formula & symmetry & theory & result \\
\hline
monoclinic FrNH2 & P2_1/m & r2SCAN & mean Bader charge on francium atoms 0.83 e; mean Bader charge on nitrogen atoms -1.34 e; mean Bader charge on hydrogen atoms 0.25 e \\
orthorhombic vanadium antimonate & Pnna & HSE06 & computed minimum direct band gap 2.51 eV; computed band gap in the presence of spin-orbit coupling 2.38 eV; computed lowest direct energy gap with spin–orbit effects 2.51 eV \\